Simulation summary

monoclinic AgBiCuF₆ (C2/c, #15); r²SCAN shifted to the HSE06 gap; direct optical absorption onset E_onset at 1 μm⁻¹: 3.43 eV; calculated blueshift of the absorption onset from the bandgap: 0.03 eV; direct optical absorption onset E_onset at 10 μm⁻¹: 3.63 eV; optical absorption coefficient for vertical transitions at a wavelength of 589 nm: 0.00 per μm; theoretical maximum power conversion efficiency of a 0.5 μm thick solar cell from direct absorption: 1.5 %
ferroelectric LiNbO3 (R3c); r²SCAN shifted to the HSE06 gap; direct optical absorption onset E_onset at 1 μm⁻¹: 5.10 eV; calculated blueshift of the absorption onset from the bandgap: 0.07 eV; direct optical absorption onset E_onset at 10 μm⁻¹: 5.30 eV; optical absorption coefficient for vertical transitions at a wavelength of 589 nm: 0.00 per μm; theoretical maximum power conversion efficiency of a 0.5 μm thick solar cell from direct absorption: 0.0 %
monoclinic Li₂ZrO₃ (C2/c, #15); r²SCAN shifted to the HSE06 gap; direct optical absorption onset E_onset at 1 μm⁻¹: 6.03 eV; calculated blueshift of the absorption onset from the bandgap: 0.50 eV; direct optical absorption onset E_onset at 10 μm⁻¹: 6.38 eV; optical absorption coefficient for vertical transitions at a wavelength of 589 nm: 0.00 per μm; theoretical maximum power conversion efficiency of a 0.5 μm thick solar cell from direct absorption: 0.0 %
orthorhombic ErSI (Pmmn, #59); r²SCAN+rVV10 shifted to the HSE06 gap (remark: 4f levels left out); direct optical absorption onset E_onset at 1 μm⁻¹: 3.81 eV; calculated blueshift of the absorption onset from the bandgap: 0.35 eV; direct optical absorption onset E_onset at 10 μm⁻¹: 4.01 eV; optical absorption coefficient for vertical transitions at a wavelength of 589 nm: 0.00 per μm; theoretical maximum power conversion efficiency of a 0.5 μm thick solar cell from direct absorption: 0.3 %
rhombohedral Li₆UO₆ (R3̄m, #166); r²SCAN shifted to the HSE06 gap+SOC; direct optical absorption onset E_onset at 1 μm⁻¹: 4.58 eV; calculated blueshift of the absorption onset from the bandgap: 0.89 eV; direct optical absorption onset E_onset at 10 μm⁻¹: 5.58 eV; optical absorption coefficient for vertical transitions at a wavelength of 589 nm: 0.00 per μm; theoretical maximum power conversion efficiency of a 0.5 μm thick solar cell from direct absorption: 0.1 %
triclinic MnTaO₃F (P1̄, #2); r²SCAN+U shifted to the HSE06 gap; direct optical absorption onset E_onset at 1 μm⁻¹: 4.48 eV; calculated blueshift of the absorption onset from the bandgap: 0.13 eV; direct optical absorption onset E_onset at 10 μm⁻¹: 5.42 eV; optical absorption coefficient for vertical transitions at a wavelength of 589 nm: 0.00 per μm; theoretical maximum power conversion efficiency of a 0.5 μm thick solar cell from direct absorption: 0.0 %
monoclinic CaP₂O₆ (Cc, #9); r²SCAN shifted to the HSE06 gap; direct optical absorption onset E_onset at 1 μm⁻¹: 8.27 eV; calculated blueshift of the absorption onset from the bandgap: 0.57 eV; direct optical absorption onset E_onset at 10 μm⁻¹: 9.25 eV; optical absorption coefficient for vertical transitions at a wavelength of 589 nm: 0.00 per μm; theoretical maximum power conversion efficiency of a 0.5 μm thick solar cell from direct absorption: 0.0 %
monoclinic Cs₅TlBr₆ (C2/m, #12); r²SCAN+rVV10 shifted to the HSE06 gap; direct optical absorption onset E_onset at 1 μm⁻¹: 5.23 eV; calculated blueshift of the absorption onset from the bandgap: 0.01 eV; direct optical absorption onset E_onset at 10 μm⁻¹: 5.32 eV; optical absorption coefficient for vertical transitions at a wavelength of 589 nm: 0.00 per μm; theoretical maximum power conversion efficiency of a 0.5 μm thick solar cell from direct absorption: 0.0 %
triclinic C₁₈H₁₅NO₄ (P1̄, #2); r²SCAN+rVV10 shifted to the HSE06 gap; direct optical absorption onset E_onset at 1 μm⁻¹: 2.86 eV; calculated blueshift of the absorption onset from the bandgap: 0.15 eV; direct optical absorption onset E_onset at 10 μm⁻¹: 2.89 eV; optical absorption coefficient for vertical transitions at a wavelength of 589 nm: 0.00 per μm; theoretical maximum power conversion efficiency of a 0.5 μm thick solar cell from direct absorption: 5.9 %
C15H9BrN2O3S (P-1); r²SCAN+rVV10 shifted to the HSE06 gap; direct optical absorption onset E_onset at 1 μm⁻¹: 3.14 eV; calculated blueshift of the absorption onset from the bandgap: 0.21 eV; direct optical absorption onset E_onset at 10 μm⁻¹: 3.40 eV; optical absorption coefficient for vertical transitions at a wavelength of 589 nm: 0.00 per μm; theoretical maximum power conversion efficiency of a 0.5 μm thick solar cell from direct absorption: 3.4 %
Ba2As2O7 (P-1); r²SCAN shifted to the HSE06 gap; direct optical absorption onset E_onset at 1 μm⁻¹: 6.06 eV; calculated blueshift of the absorption onset from the bandgap: 0.47 eV; direct optical absorption onset E_onset at 10 μm⁻¹: 6.71 eV; optical absorption coefficient for vertical transitions at a wavelength of 589 nm: 0.00 per μm; theoretical maximum power conversion efficiency of a 0.5 μm thick solar cell from direct absorption: 0.0 %
claudetite II (As₂O₃); r²SCAN+rVV10 shifted to the HSE06 gap; direct optical absorption onset E_onset at 1 μm⁻¹: 4.70 eV; calculated blueshift of the absorption onset from the bandgap: 0.25 eV; direct optical absorption onset E_onset at 10 μm⁻¹: 5.11 eV; optical absorption coefficient for vertical transitions at a wavelength of 589 nm: 0.00 per μm; theoretical maximum power conversion efficiency of a 0.5 μm thick solar cell from direct absorption: 0.0 %
rhombohedral CaZn₃(CO₃)₄ (R32, #155); r²SCAN shifted to the HSE06 gap; direct optical absorption onset E_onset at 1 μm⁻¹: 6.78 eV; calculated blueshift of the absorption onset from the bandgap: 0.77 eV; direct optical absorption onset E_onset at 10 μm⁻¹: 7.28 eV; optical absorption coefficient for vertical transitions at a wavelength of 589 nm: 0.00 per μm; theoretical maximum power conversion efficiency of a 0.5 μm thick solar cell from direct absorption: 0.0 %
orthorhombic CsRa₂I₅ (Immm, #71); r²SCAN+rVV10 shifted to the HSE06 gap; direct optical absorption onset E_onset at 1 μm⁻¹: 4.32 eV; calculated blueshift of the absorption onset from the bandgap: 0.25 eV; direct optical absorption onset E_onset at 10 μm⁻¹: 5.18 eV; optical absorption coefficient for vertical transitions at a wavelength of 589 nm: 0.00 per μm; theoretical maximum power conversion efficiency of a 0.5 μm thick solar cell from direct absorption: 0.0 %
triclinic C₇H₇Ag₂BrO₈S (P1̄, #2); r²SCAN+rVV10 shifted to the HSE06 gap; direct optical absorption onset E_onset at 1 μm⁻¹: 3.71 eV; calculated blueshift of the absorption onset from the bandgap: 0.17 eV; direct optical absorption onset E_onset at 10 μm⁻¹: 3.96 eV; optical absorption coefficient for vertical transitions at a wavelength of 589 nm: 0.00 per μm; theoretical maximum power conversion efficiency of a 0.5 μm thick solar cell from direct absorption: 0.6 %
monoclinic RbNa₂TlI₄ (P2/m, #10); r²SCAN+rVV10 shifted to the HSE06 gap; direct optical absorption onset E_onset at 1 μm⁻¹: 4.09 eV; calculated blueshift of the absorption onset from the bandgap: 0.20 eV; direct optical absorption onset E_onset at 10 μm⁻¹: 4.47 eV; optical absorption coefficient for vertical transitions at a wavelength of 589 nm: 0.00 per μm; theoretical maximum power conversion efficiency of a 0.5 μm thick solar cell from direct absorption: 0.0 %